Computed values

compound, symmetry, theory, magnetic moment [μB per atom]
Sn4AuCo, P4/mmm, r2SCAN, 0.1
Cu2InBr8, C2/m, r2SCAN+rVV10, 0.1